formula	symmetry	method	result
Y$_7$TiGeW$_7$O$_{32}$	P1, triclinic	HSE06 hybrid DFT	density 7.10 g/cm³; energy above competing phases 182 meV/atom
HgCd$_2$O$_2$(OH)Cl	C2/m, monoclinic	r²SCAN+rVV10	density 6.88 g/cm³; energy above competing phases 46 meV/atom; cohesive energy 3.02 eV/atom
Hg$_8$P$_2$Se$_7$	P222$_1$, orthorhombic	r2SCAN meta-GGA	density 7.69 g/cm³; cohesive energy 1.84 eV/atom
CuFeO$_3$	Pnma, orthorhombic	r²SCAN+U	density 5.36 g/cm³; energy above competing phases 102 meV/atom
NaLi$_2$NbSi$_4$O$_{12}$	C2, monoclinic	r2SCAN meta-GGA	density 3.18 g/cm³; energy above competing phases 18 meV/atom; cohesive energy 6.02 eV/atom
Hf$_{10}$B$_5$Se$_6$	P$\bar{3}$m1, trigonal	r2SCAN meta-GGA	density 10.24 g/cm³; energy above competing phases 62 meV/atom; cohesive energy 6.39 eV/atom; states at Fermi level 0.29 per eV per atom
LiMg$_{11}$Zn$_4$Te$_{16}$	I$\bar{4}$2m, tetragonal	r2SCAN meta-GGA	density 4.14 g/cm³; energy above competing phases 46 meV/atom; cohesive energy 2.84 eV/atom; states at Fermi level 0.33 per eV per atom
KSc2Hf5N8	R-3m	r2SCAN meta-GGA	density 9.52 g/cm³; energy above competing phases 13 meV/atom; cohesive energy 6.83 eV/atom; states at Fermi level 0.19 per eV per atom